Relaxed structures from a DFT study of B on Al's site next to Ga on Al's site in AlN (P63mc)

They can include metastable forms, forms that only their symmetry keeps from distorting, and reference structures, such as a clean host or a free molecule. Many lattices were held, and may come from another functional. Learned potentials proposed many of the starting structures, and made any amorphous part.

A supercell with the defect (78 Al, 1 B, 1 Ga and 80 N atoms), relaxed in r2SCAN:
160
Lattice="-12.4285 0 0 6.2142 -5.3817 9.9579 -1.5536 13.4542 0" pbc="T T T"
Al -12.414 1.734 0.006
Al -9.336 1.735 0.007
Al -6.214 1.796 0.002
Al -3.107 1.792 0.001
Al -10.874 4.47 0.003
Al -12.427 7.171 0.002
Al -10.917 9.901 0.021
Al -7.778 9.874 0.003
Al -4.652 9.872 0
Al -1.511 9.909 0.008
Al -9.368 12.577 0.019
Al -3.055 12.572 0.006
B -12.431 12.559 0.05
N -10.879 -0.895 1.707
N -7.766 -0.891 1.908
N -4.661 -0.899 1.899
N -1.553 -0.894 1.899
N -9.319 1.788 1.9
N -6.213 1.796 1.902
N -3.109 1.794 1.9
N -0.003 1.788 1.899
N -10.874 4.482 1.902
N -7.771 4.481 1.894
N -4.66 4.486 1.897
N -1.551 4.481 1.899
N -9.325 7.18 1.896
N -6.216 7.176 1.896
N -3.102 7.179 1.896
N 0.001 7.171 1.902
N -10.879 9.862 1.911
N -7.771 9.867 1.899
N -4.659 9.866 1.896
N -1.548 9.866 1.901
Al -10.875 0.876 2.436
Al -10.894 11.672 2.434
Al -1.536 11.672 2.436
Al -7.765 0.9 2.495
Al -4.661 0.896 2.491
Al -1.557 0.897 2.491
Al -9.321 3.583 2.49
Al -6.216 3.592 2.491
Al -3.108 3.588 2.49
Al 0.002 3.582 2.487
Al -10.873 6.277 2.493
Al -7.773 6.277 2.48
Al -4.658 6.282 2.483
Al -1.553 6.276 2.49
Al -9.322 8.971 2.495
Al -6.215 8.973 2.482
Al -3.105 8.974 2.488
Al -0.001 8.964 2.495
Al -7.769 11.659 2.492
Al -4.658 11.659 2.488
N -9.336 -1.785 4.352
N -6.215 -1.799 4.393
N -3.106 -1.798 4.391
N 0.014 -1.784 4.352
N -7.766 0.898 4.391
N -4.661 0.896 4.391
N -1.557 0.897 4.389
N 1.555 0.882 4.353
N -9.318 3.588 4.393
N -6.217 3.592 4.393
N -3.109 3.589 4.39
N 0.002 3.585 4.389
N -7.773 6.277 4.376
N -4.658 6.281 4.382
N -1.553 6.278 4.391
N 1.557 6.28 4.396
N -9.318 8.969 4.399
N -6.214 8.973 4.377
N -3.108 8.973 4.39
N -0.001 8.966 4.392
Al -7.774 -0.901 4.965
Al -4.661 -0.899 4.98
Al -1.548 -0.901 4.966
Al 1.554 -0.896 4.976
Al -9.325 1.79 4.967
Al -6.214 1.796 4.981
Al -3.109 1.795 4.982
Al 0.005 1.787 4.965
Al -7.767 4.493 4.989
Al -4.662 4.491 4.98
Al -1.554 4.483 4.98
Al 1.555 4.484 4.981
Al -9.314 7.172 4.992
Al -6.218 7.177 4.952
Al -3.109 7.176 4.98
Al 0.001 7.173 4.985
Al -7.76 9.861 4.99
Al -4.667 9.86 4.987
Al -1.552 9.875 4.964
Al 1.552 9.873 4.964
N -6.254 7.197 6.827
N -6.202 -3.599 6.898
N -3.122 -3.604 6.897
N 0.002 -3.579 6.868
N 3.109 -3.585 6.869
N -7.767 -0.906 6.872
N -4.661 -0.9 6.88
N -1.556 -0.905 6.873
N 1.555 -0.894 6.875
N -6.216 1.79 6.88
N -3.108 1.794 6.883
N 0.002 1.79 6.87
N 3.108 1.797 6.874
N -7.763 4.504 6.899
N -4.665 4.457 6.879
N -1.555 4.485 6.882
N 1.555 4.484 6.881
N -9.308 7.169 6.9
N -3.082 7.194 6.88
N 0.005 7.173 6.888
Al -6.211 -1.804 7.47
Al -3.112 -1.806 7.469
Al 0.001 -1.791 7.468
Al 3.108 -1.795 7.468
Al -7.769 0.89 7.463
Al -4.662 0.894 7.469
Al -1.554 0.893 7.462
Al 1.556 0.901 7.468
Al -6.219 3.581 7.475
Al -3.109 3.59 7.474
Al 0 3.587 7.465
Al 3.114 3.596 7.47
Al -7.735 6.302 7.511
Ga -4.7 6.303 7.524
Al -1.553 6.279 7.475
Al 1.562 6.278 7.475
Al -6.218 8.928 7.509
Al -3.102 8.979 7.471
Al 0 8.973 7.463
Al 3.107 8.97 7.47
N -4.66 -4.692 9.441
N -1.549 -4.483 9.367
N 1.553 -4.484 9.365
N 4.657 -4.484 9.367
N -6.199 -1.835 9.372
N -3.122 -1.835 9.37
N 0 -1.79 9.366
N 3.107 -1.795 9.367
N -4.662 0.888 9.369
N -1.564 0.897 9.365
N 1.56 0.909 9.367
N 4.666 0.887 9.365
N -6.213 3.583 9.371
N -3.135 3.623 9.374
N -0.003 3.595 9.368
N 3.135 3.62 9.371
N -1.587 6.287 9.376
N 1.584 6.286 9.375
N -7.591 6.381 9.442
N -4.84 6.384 9.503
Al -1.566 -0.909 9.954
Al 1.556 -0.891 9.957
Al 4.67 -0.914 9.957
Al -3.119 1.808 9.955
Al -0.004 1.796 9.955
Al 3.121 1.808 9.955
Al 0 7.176 9.956

A supercell with the defect (79 Al, 1 B and 80 N atoms), relaxed in r2SCAN:
160
Lattice="-12.4285 0 0 6.2142 -5.3817 9.9579 -1.5536 13.4542 0" pbc="T T T"
Al -12.427 1.78 0.005
Al -6.211 1.8 0.001
Al -3.097 1.777 0.002
Al -10.886 4.499 -0.001
Al -7.77 4.487 0
Al -4.645 4.499 -0.001
Al -1.552 4.481 0.004
Al -12.469 7.218 0.01
Al -9.33 7.183 0.004
Al -6.204 7.181 0.003
Al -3.064 7.217 0.009
Al -10.927 9.883 0.007
Al -7.767 9.867 -0.001
Al -4.607 9.881 0.007
B -1.553 9.867 0.037
Al -12.442 12.499 0.007
Al -3.091 12.497 0.007
Al -9.321 12.559 0.004
Al -6.214 12.556 0.004
N -1.553 9.866 1.7
N -10.871 -0.902 1.9
N -7.765 -0.894 1.904
N -4.661 -0.896 1.904
N -1.555 -0.903 1.9
N -9.323 1.791 1.898
N -6.213 1.796 1.9
N -3.104 1.79 1.903
N 0.002 1.791 1.905
N -10.877 4.489 1.898
N -7.768 4.485 1.898
N -4.655 4.488 1.898
N -1.552 4.481 1.905
N -9.323 7.176 1.901
N -6.211 7.175 1.9
N -3.102 7.175 1.902
N -0.004 7.175 1.903
N -10.875 9.871 1.9
N -7.767 9.865 1.9
N -4.659 9.87 1.9
Al -3.087 8.981 2.434
Al -0.018 8.981 2.434
Al -1.552 11.637 2.434
Al -10.873 0.892 2.492
Al -7.767 0.902 2.496
Al -4.662 0.899 2.495
Al -1.551 0.891 2.489
Al -9.324 3.587 2.485
Al -6.21 3.591 2.486
Al -3.107 3.586 2.495
Al 0.003 3.587 2.495
Al -10.876 6.281 2.493
Al -7.767 6.281 2.487
Al -4.657 6.281 2.493
Al -1.553 6.275 2.493
Al -9.324 8.969 2.489
Al -6.211 8.968 2.489
Al -10.871 11.662 2.493
Al -7.767 11.66 2.493
Al -4.663 11.661 2.493
N -9.318 -1.793 4.391
N -6.214 -1.794 4.393
N -3.11 -1.793 4.391
N 0.002 -1.81 4.352
N -7.767 0.903 4.4
N -4.664 0.901 4.398
N -1.551 0.895 4.391
N 1.558 0.897 4.395
N -9.323 3.588 4.383
N -6.211 3.59 4.384
N -3.109 3.589 4.399
N 0.004 3.589 4.399
N -7.767 6.28 4.383
N -4.661 6.279 4.398
N -1.553 6.276 4.391
N 1.557 6.279 4.398
N -9.322 8.965 4.393
N -6.213 8.965 4.393
N -3.092 8.979 4.352
N -0.013 8.978 4.351
Al -7.766 -0.894 4.983
Al -4.662 -0.894 4.985
Al -1.547 -0.904 4.966
Al 1.551 -0.902 4.968
Al -9.32 1.802 4.992
Al -6.215 1.806 4.994
Al -3.106 1.793 4.984
Al 0.002 1.793 4.983
Al -7.768 4.485 4.964
Al -4.666 4.483 4.993
Al -1.552 4.484 4.987
Al 1.561 4.483 4.993
Al -9.314 7.17 4.991
Al -6.22 7.17 4.99
Al -3.104 7.183 4.966
Al -0.001 7.183 4.965
Al -7.767 9.865 4.981
Al -4.654 9.863 4.967
Al -1.552 9.867 4.977
Al 1.549 9.863 4.967
N -7.767 4.484 6.846
N -6.214 -3.59 6.882
N -3.109 -3.594 6.874
N 0.002 -3.587 6.876
N 3.11 -3.596 6.873
N -7.767 -0.894 6.882
N -4.663 -0.89 6.886
N -1.55 -0.9 6.872
N 1.555 -0.894 6.875
N -6.218 1.815 6.902
N -3.107 1.794 6.884
N 0.003 1.794 6.883
N 3.113 1.814 6.901
N -4.677 4.479 6.902
N -1.552 4.482 6.89
N 1.572 4.478 6.902
N -9.305 7.16 6.899
N -6.228 7.16 6.899
N -3.108 7.179 6.87
N 0.003 7.178 6.87
Al -6.214 -1.796 7.472
Al -3.108 -1.795 7.464
Al 0.003 -1.791 7.47
Al 3.109 -1.798 7.465
Al -7.767 0.899 7.477
Al -4.667 0.908 7.476
Al -1.552 0.896 7.468
Al 1.562 0.905 7.471
Al -6.255 3.613 7.51
Al -3.115 3.588 7.477
Al 0.01 3.588 7.476
Al 3.15 3.612 7.51
Al -7.767 6.229 7.508
Al -4.659 6.28 7.472
Al -1.553 6.282 7.466
Al 1.554 6.279 7.472
Al -6.218 8.958 7.471
Al -3.107 8.97 7.47
Al 0.002 8.968 7.47
Al 3.112 8.957 7.472
N -4.675 -4.525 9.372
N -1.553 -4.48 9.368
N 1.555 -4.485 9.369
N 4.677 -4.526 9.374
N -6.214 -1.803 9.372
N -3.116 -1.793 9.367
N 0.007 -1.782 9.369
N 3.114 -1.804 9.367
N -4.686 0.931 9.375
N -1.554 0.904 9.37
N 1.582 0.929 9.373
N 4.662 0.892 9.373
N -3.137 3.596 9.377
N 0.032 3.595 9.377
N -6.389 3.691 9.442
N 3.284 3.69 9.441
N -7.767 6.072 9.44
N -4.655 6.282 9.369
N -1.553 6.281 9.367
N 1.55 6.28 9.368
Al -3.119 -3.599 9.957
